DFT results

[DFT (r2SCAN)] Ti₃GaC (No. 65): ρλ product along the least favorable axis = 29.2 ×10⁻¹⁶ Ω m²